Calculated properties

monoclinic C14H8ClCuN5O4 (Cc) / r²SCAN+rVV10 / N_v at room temperature: 1.2e+21 per cm³ / spacing between the uppermost valence band and the next one of like spin: 0.00 eV / separation of the valence-band edges of the two spin channels: 0.01 eV
trigonal Mn4B2S6O25 (P-3) / r²SCAN+U / N_v at room temperature: 1.4e+21 per cm³ / spacing between the uppermost valence band and the next one of like spin: 0.00 eV / separation of the valence-band edges of the two spin channels: 0.07 eV